LaY2In (space group I-4m2), (100) surface, 9.5 Å film
functional: GGA-PBEsol
density of states within about 0.2 eV of the Fermi level: 1.405 states/eV per atom

PdNi, slab cut parallel to the (11-20) plane, thickness ≈ 8 Å, Pt substituted for the outermost Pd
functional: HSE06
density of states within about 0.2 eV of the Fermi level: 0.214 states/eV per atom
spin polarisation near the Fermi level: -12.34 %
largest spin moment on one atom: 1.299 μB

CrIr (space group Pmma, No. 51)
functional: r²SCAN
density of states within about 0.2 eV of the Fermi level: 0.828 states/eV per atom

Pt2Ag5, slab cut parallel to the (100) plane, ~9 Å slab cut parallel to {310} of the cubic parent structure, with Li occupying the outermost Ag sites
functional: LDA
remark: doubtful
density of states within about 0.2 eV of the Fermi level: 0.337 states/eV per atom

(001) Co4InS8 surface (space group F-43m, No. 216), 9.6 Å thin film
functional: GGA-PBEsol
density of states within about 0.2 eV of the Fermi level: 0.527 states/eV per atom

NiSnBi, slab cut parallel to the (11-20) plane, ca. 8 Å thick, in the ordered crystal's own setting, outermost Sn sites occupied by Sb
functional: optPBE-vdW
remark: doubtful
density of states within about 0.2 eV of the Fermi level: 0.448 states/eV per atom

(110) La3Ag2Zn surface (space group P4/mmm, No. 123), 7.9 Å thin film
functional: GGA-PBEsol
density of states within about 0.2 eV of the Fermi level: 1.159 states/eV per atom

CaScSe2 (space group R-3m), (10-10) surface, 4.5 Å film
functional: HSE06
density of states within about 0.2 eV of the Fermi level: 0.434 states/eV per atom

Ti2Sn, slab cut parallel to the (10-10) plane, ~8 Å thick
functional: vdW-DF3-opt2
density of states within about 0.2 eV of the Fermi level: 1.222 states/eV per atom

(100) BaPt2As2 surface (space group I4/mmm, No. 139), 6.7 Å thin film
functional: r²SCAN
remark: doubtful
density of states within about 0.2 eV of the Fermi level: 0.478 states/eV per atom

MgZr2Sn (space group I4/mmm, No. 139)
functional: r²SCAN
density of states within about 0.2 eV of the Fermi level: 0.559 states/eV per atom
mean Fermi velocity: 4.509 10⁵ m/s

(100) HfCoSi surface (space group I4/mmm, No. 139), 7.4 Å thin film
functional: GGA-PBEsol
density of states within about 0.2 eV of the Fermi level: 0.717 states/eV per atom

(110) HfRhPdSn surface (space group F-43m, No. 216), 9.2 Å thin film
functional: LDA
density of states within about 0.2 eV of the Fermi level: 0.674 states/eV per atom

(001) AgSn2Bi surface (space group Cmcm, No. 63), 17.1 Å thin film
functional: GGA-PBEsol
density of states within about 0.2 eV of the Fermi level: 0.478 states/eV per atom

ScAuIn, slab cut parallel to the (11-20) plane, thickness ≈ 9 Å, Mg substituted for the outermost In
functional: r²SCAN
remark: doubtful
density of states within about 0.2 eV of the Fermi level: 0.808 states/eV per atom

CaAgGa4 (space group C2/m), (110) surface, 15.3 Å film
functional: TM
density of states within about 0.2 eV of the Fermi level: 0.373 states/eV per atom

(001) Sr5Ga2 surface (space group C2/c, No. 15), 8.1 Å thin film
functional: r²SCAN
density of states within about 0.2 eV of the Fermi level: 1.086 states/eV per atom

(11-20) Pd2AuSi4 surface (space group R-3m, No. 166), 9.7 Å thin film
functional: r²SCAN
density of states within about 0.2 eV of the Fermi level: 0.340 states/eV per atom

(110) Nb2MoZn surface (space group P4/mmm, No. 123), 11.5 Å thin film
functional: optB86b-vdW
density of states within about 0.2 eV of the Fermi level: 0.778 states/eV per atom

(110) Nb5VW4 surface (space group P4/mmm, No. 123), 9.0 Å thin film
functional: r²SCAN
density of states within about 0.2 eV of the Fermi level: 0.897 states/eV per atom

tetragonal Ba2CaReO6
functional: MGGAC
density of states within about 0.2 eV of the Fermi level: 0.516 states/eV per atom

YPt2Ga, slab cut parallel to the (10-10) plane, ca. 11 Å thick, in the ordered crystal's own setting, outermost Pt sites occupied by Pd
functional: GGA-PBEsol
density of states within about 0.2 eV of the Fermi level: 0.543 states/eV per atom

(100) SrTaIr2Al surface (space group I-4m2, No. 119), 8.4 Å thin film
functional: mTASK
density of states within about 0.2 eV of the Fermi level: 0.627 states/eV per atom

(001) TiNb surface (space group P4/nmm, No. 129), 19.3 Å thin film
functional: r2SCAN+rVV10
density of states within about 0.2 eV of the Fermi level: 1.444 states/eV per atom

Hf2Ta3, slab cut parallel to the (001) plane, ~9 Å thick ({433} of the parent cubic lattice)
functional: HSE06
density of states within about 0.2 eV of the Fermi level: 0.769 states/eV per atom

(10-10) Hf2Co3Ge surface (space group P63/mmc, No. 194), 4.3 Å thin film
functional: GGA-PBEsol
density of states within about 0.2 eV of the Fermi level: 1.140 states/eV per atom

LaRhAsF (space group P4/nmm), (101) surface, 10.9 Å film
functional: HSE12s
density of states within about 0.2 eV of the Fermi level: 0.243 states/eV per atom

AuAl8 (space group I4/mmm), (001) surface, 6.0 Å film
functional: r²SCAN
remark: doubtful
density of states within about 0.2 eV of the Fermi level: 0.396 states/eV per atom

(010) PdZn5 surface (space group Cmmm, No. 65), 17.3 Å thin film
functional: r2SCAN+SOC
density of states within about 0.2 eV of the Fermi level: 0.272 states/eV per atom

(110) ThSi2-type YSi2 surface, 5.5 Å thin film
functional: r²SCAN
density of states within about 0.2 eV of the Fermi level: 0.397 states/eV per atom

Au2Ag8Zn, slab cut parallel to the (001) plane, ca. 12 Å thick, in the ordered crystal's own setting, outermost Ag sites occupied by Cd
functional: HSE06
density of states within about 0.2 eV of the Fermi level: 0.249 states/eV per atom

Ti3MoAl2 (space group P-3m1), (10-10) surface, 11.6 Å film
functional: GGA-PBEsol
density of states within about 0.2 eV of the Fermi level: 0.753 states/eV per atom